We ran LC-ωPBE-D3(BJ)/SMD//B3LYP-D4 with no outer waters on the aqueous conversion of [Ga(C2H8N2)2(H2O)2]³⁺ (octahedral, singlet, ligand bound by 4 amine N) to [Ga(C2H8N2)(C2H9N2)(OH)(H2O)2]³⁺ (octahedral, singlet, ligand bound by 3 amine N, protonated at amine N) (balanced by liquid water; ligand, in any protonation state: ethylenediamine) (remark: not checked against measurements) and found that its standard Gibbs energy change at 25 °C is 23.0 kJ/mol.

We ran r²SCAN on r²SCAN+rVV10 geometries on a surface O atom (bonded to 3 Al; accepting an H bond from O; 2.9 Å below the adsorbate-free surface's top heavy atom) beside intact adsorbed SiH2Cl2 on OH-terminated amorphous Al2O3 (7.2 OH nm⁻²) (surface concentration Γ = 0.90 nm⁻²) (remark: one small patch, and a learned potential made the glass; the surface is metastable, as it has a lower form; a bond of the surface opens) and found that its ground-state QTAIM charge of O is -1.63 e and its Bader charge of O with the core hole (hole charge included) is -0.94 e.